Computed values

Q: What does PET-OMAD-S (machine-learned potential) give for ZnCdMg$_{2}$Te$_{4}$ (P1)?
A: The formation energy is -0.60 eV per atom.

Task: estimate the PET-OMAD-S (machine-learned potential) result for HgCd$_{7}$Se$_{6}$Te$_{2}$ (Amm2).
Answer: formation energy -0.46 eV per atom

Q: What does r²SCAN+SOC give for VHfN$_{2}$ (P$\bar{6}$m2)?
A: The formation energy is -1.39 eV per atom.

Task: estimate the DFT (PBEsol) result for VNb$_{2}$TaO$_{10}$ (P4mm).
Answer: formation energy -2.53 eV per atom

Task: estimate the PBE+D3(BJ) result for Ga$_{2}$CaAs$_{2}$ (P2$_{1}$/c) (remark: doubtful: it includes the strain energy of another functional's geometry).
Answer: formation energy -0.57 eV per atom

Q: What does PBE+D3(BJ) give for GaInTe$_{2}$ (R3m)?
A: The formation energy is -0.27 eV per atom.

Q: What does PBE+U give for Eu4CoIn (F-43m)?
A: The formation energy is -0.06 eV per atom.

Experimentally, LiTaO3 (hexagonal, R3c) has a formation enthalpy of -1419.2 kJ/mol (298 K).
Task: estimate the DFT (r2SCAN) result for lithium tantalate (LiTaO$_{3}$) (Pnma).
Answer: formation energy -2.84 eV per atom